r²SCAN gives Cs2SnCl3I (I4mm, no. 107) a m_h* (harmonic average over directions) of 0.248 m_e.

r2SCAN+D3(BJ) predicts that Ba3CaTe4 (P4/mmm, no. 123) has a m_h* (harmonic average over directions) of 0.428 m_e.

HSE predicts that GaIn4BAs6 (Cm) (remark: doubtful: the gap is so narrow that the bands may be inverted) has a m_h* (harmonic average over directions) of 0.075 m_e.

MVS predicts that BaPbTi3O8 (Cm, no. 8) has a m_h* (harmonic average over directions) of 1.379 m_e.